SevenNet-0 (machine-learned potential) run on Al2AgCu4 in R3m, #160 finished: bulk modulus = 110 GPa
PET-OMat-S (machine-learned potential) run on VRe in R-3m finished: volume = 14.5 Å³ per atom
r2SCAN+D3(BJ) run on HfTiS3Se in Pm, #6 finished: shear modulus (Hill average) = 28.19 GPa, Young's modulus (Hill average) = 68.56 GPa, Poisson's ratio (Hill average) = 0.216
SCAN run on Mg2MoInO6 in R3, #146 finished: largest spin moment on one atom = 0.857 μB
HSE06 run on NiAs-type CrTe finished: net magnetic moment = 2.00 μB per atom [lab value: saturation moment per atom 1.25 μB (0 K)]
r²SCAN run on Rb2Li2ZrTe4 in C222 finished: lowest optical phonon at the zone centre (negative if imaginary) = 31.10 cm⁻¹
r²SCAN run on Nb2PdS4 in C2/m, #12 finished: lowest optical phonon at the zone centre (negative if imaginary) = 67.88 cm⁻¹
PBEsol run on HgZnO2 in R-3m, #166, (10-10)-plane biaxial strain: -1.6% (remark: doubtful: a label or description may not fit the structure that was computed) finished: mean electron effective mass = 0.42 electron masses